Computed values

When Al substituting for In (site 1 of 3) in monoclinic ordered In0.6Ga0.4N in Cm (sublattice concentration 1/9) is calculated with PET-OMat-S (machine-learned potential), the substitution energy is -2.9 eV.
When Ru substituting for Mn in orthorhombic Al6Mn (sublattice concentration 1/4) is calculated with DFT-PBEsol, the substitution energy is -1.1 eV.
We ran vdW-DF-cx on Ge substituting for B in cristobalite-type BO4P in I-4 (sublattice concentration 1/5) (remark: doubtful: it includes the strain energy of another functional's geometry) and found that its substitution energy is 4.8 eV.
We ran DFT-PBEsol on Sb substituting for Se (site 1 of 2) in triclinic Cd3Hg3Se2Te4 in P1 (sublattice concentration 1/4) and found that its substitution energy is 1.5 eV.
We ran DFT-PBEsol on Ag substituting for Ni in cubic CoNi3Si8 in Pm-3m (sublattice concentration 1/6) and found that its substitution energy is 3.5 eV.
When C substituting for N in TaMoN in P4/nmm (1 in 8) is calculated with DFT (r2SCAN), the substitution energy is 1.0 eV.
We ran DFT-PBE on Zr substituting for Sc (site 2 of 2) in hexagonal CdInSc6 in P-6m2 (sublattice concentration 1/18) (remark: doubtful: it includes the strain energy of another functional's geometry) and found that its substitution energy is 0.2 eV.
When Fe substituting for Mo (site 1 of 2) in W2Mo2S3Se5 in P3m1 (1 in 6) is calculated with PBE+D3(BJ), the substitution energy is 2.6 eV.
We ran PET-OMat-S (machine-learned potential) on Hf substituting for Y in hexagonal HSeY in P-6m2 (at a (0001) biaxial strain of +0.5% (ordered structure's axes), site fraction 1/8) and found that its substitution energy is 2.0 eV.
We ran DFT-PBEsol on Sn substituting for Al (10-fold site) in rhombohedral Al4CuPt in R-3m (sublattice concentration 1/16) and found that its substitution energy is 0.4 eV.
When Sn substituting for Ge in B20 CoGe in P213 (1 in 16) is calculated with PET-OMAD-S (machine-learned potential), the substitution energy is 0.9 eV.
When Sn substituting for P in orthorhombic Au2P2Pb in Cmcm (sublattice concentration 1/12) is calculated with r²SCAN+rVV10 (remark: doubtful: it includes the strain energy of another functional's geometry), the substitution energy is 1.0 eV.
We ran PBE+D3(BJ) on Fe substituting for Nb in rhombohedral NbS4W in R3m (sublattice concentration 1/4) (remark: doubtful) and found that its substitution energy is 1.5 eV.
We ran DFT-PBE on Sb substituting for Pb in rhombohedral ordered PbS0.5Se0.5 in R-3m (+1.5% biaxial strain in the (0001) plane (cubic {111}), 1 in 14 substituted) (remark: doubtful: it includes the strain energy of another functional's geometry) and found that its substitution energy is 1.0 eV.
We ran rSCAN on In substituting for Fe in Cu2FeGeS4 in Fmm2 (1 in 4) (remark: doubtful: it includes the strain energy of another functional's geometry) and found that its substitution energy is 0.5 eV.
When Lu substituting for Zr in trigonal S3SeTiZr in P3m1 (sublattice concentration 1/4) is calculated with DFT (LDA) (remark: doubtful: it includes the strain energy of another functional's geometry), the substitution energy is 0.4 eV.
When In substituting for Si (site 5 of 5) in trigonal C6Si5Sn in P3m1 (sublattice concentration 1/15) is calculated with MACE-MPA-0 (machine-learned potential), the substitution energy is 2.7 eV.
When Ga substituting for Pt (site 2 of 3) in Pt3TeSe5 in P3m1 (1 in 12) is calculated with PET-MAD-S 1.6 (machine-learned potential) (remark: doubtful: it includes the strain energy of another functional's geometry), the substitution energy is -0.1 eV.
When Cl substituting for O in orthorhombic CsO in Immm (sublattice concentration 1/16) is calculated with DFT-PBEsol, the substitution energy is -0.4 eV.
When Ce substituting for In in rh-In2O3 (sublattice concentration 1/12) is calculated with PET-OMat-S+D3(BJ) (machine-learned potential), the substitution energy is -4.2 eV.
We ran DFT-PBEsol on Ga substituting for Be in β-BeO (sublattice concentration 1/16) and found that its substitution energy is 6.1 eV.
We ran DFT-PBEsol on Cd substituting for In (site 2 of 3) in monoclinic As2Ga2In3P3 in Cm (sublattice concentration 1/9) (remark: doubtful: it includes the strain energy of another functional's geometry) and found that its substitution energy is 0.9 eV.
When P substituting for Ge (site 1 of 5) in monoclinic ordered Sn0.5Ge0.5 in Cm (sublattice concentration 1/15) is calculated with DFT-PBEsol, the substitution energy is 0.5 eV.
When Cu substituting for Mn in tetragonal MnS2Zn in P4/mmm (sublattice concentration 1/8) is calculated with DFT (LDA), the substitution energy is 0.0 eV.